DFT results

According to PBEsol, the B2 MnNi(110) surface [Pm3̄m] (6.1-Å-thick slab) has an E_surf of 2.04 J m⁻².
At the WC level, a (10-10) film of Pd (about 9 Å thick, with Cu for the outermost Pd) shows a N(E) within ~0.2 eV of E_F of 0.776 states/eV per atom.
At the PBE level, Bi2FeAlO6 [R3] shows an enthalpy of formation of -1.58 eV atom⁻¹.
According to r2SCAN0, Ba₂O₆SnTi [Amm2] has a calculated maximum gap around the Fermi energy of 4.661 eV and a calculated electronic gap between occupied and empty levels of 4.661 eV.
At the optB86b-vdW level, the Al₄PdZn(112̄0) surface [R3̄m] (8.3-Å-thick slab) shows a calculated band gap E_g of 0.00 eV.
According to optB86b-vdW, the α-quartz GeO₂(0001) surface [P3₂21] (9.6-Å-thick slab) has an E_vac − E_VBM of 8.43 eV.
At the r2SCAN+rVV10 level, In substituting for Sn (site 2 of 2) in ZrSn2SSe5 [P3m1] (1 in 8) (remark: doubtful) shows a net μ_spin per cell of 0.311 Bohr magnetons and a largest local magnetic moment (spin contribution) of 0.035 Bohr magnetons.
According to MACE-MPA-0 (machine-learned potential), C₁₀HfSi₈Ti [Cm] has a bulk modulus B of 189 GPa.
At the PBE level, the (11-20) surface of hexagonal FeSe [P63/mmc] (5.7 Å film) shows an E_surf of 0.61 J m⁻².
According to PBE+D3(BJ), a Si substitutional on In (SiIn) (site 2 of 2) in epsilon-InSe (substitution level 1/16) has an a of 4.037 Å, a c-axis length of 16.46 Å, a ⟨d_NN⟩ (dopant site, 4-fold coordination) of 2.438 Å and a relative change in volume per atom of -0.978 %.
At the PET-OMat-S+D3(BJ) (machine-learned potential) level, AsGa₅PSb₃ [P1] shows a bulk modulus B of 58 GPa.
According to LDA, the Ge₂Ni₃(112̄0) surface [P6̄m2] (7.7-Å-thick slab) has a workfunction of 5.12 eV.
According to PBEsol, the IS₄Ti₂Y(101) surface [P4/mmm] (4.1-Å-thick slab) has an E_surf of 0.34 J m⁻².
According to PBE, S₂WZr [Pmm2] has an enthalpy of formation of -0.73 eV atom⁻¹.
According to LDA, the N₅Nb₃(001) surface [Cmcm] (15.5-Å-thick slab) has a CBM depth below vacuum of 4.11 eV.
According to PBE+D3(BJ), HfSeTe [P3m1] has an a of 3.784 Å and a c-axis length of 19.14 Å.
At the PBE+D3(BJ) level, a Si substitutional on Ga (SiGa) in GaIn₃SSe₃ [P3m1] (substitution level 1/4) (remark: doubtful: the moment doesn't fit the electron count, so bands are partly filled on this k-mesh) shows a net μ_spin per cell of 0.778 Bohr magnetons and a largest local magnetic moment (spin contribution) of 0.064 Bohr magnetons.
At the HSE06 level, an isolated sheet of Bi₂GeTe₄ [R3m] (2 monolayers) (remark: doubtful: the step to a band edge, which was taken from another method's bands, may not hold here) shows a workfunction of 4.32 eV.
According to PBEsol, the Al₃Ir(010) surface [C2/m] (8.7-Å-thick slab) has an E_surf of 1.69 J m⁻².
According to LDA, Cd2Hg2MgZn3Se8 [Cm] (remark: doubtful: it includes the strain energy of another functional's geometry) has an enthalpy of formation of -0.53 eV atom⁻¹.
At the PBE level, the CoFe₂Ni(001) surface [Cmcm] (8.2-Å-thick slab) shows an average nearest-neighbor distance of 2.415 Å, a geometric slab thickness excluding atomic radii of 6.340 Å and a separation of the closest pair of atoms of 2.382 Å.
At the PBEsol level, neutral interstitial C (Cᵢ) in β-Co (27-atom cell, μ_i = μ_i(pure element)) (remark: doubtful) shows a formation energy of 0.39 eV.
According to optB88-vdW, the (100) surface of Si2CN4 [Aea2] (5.5 Å film) has a calculated minimum direct energy gap of 3.571 eV.
According to SevenNet-l3i5+D3(BJ) (machine-learned potential), a neutral As-on-Al antisite (site 2 of 2) in Al2AsPO8 [P222] (24-atom cell, from the pure elements) has a formation energy of 6.01 eV.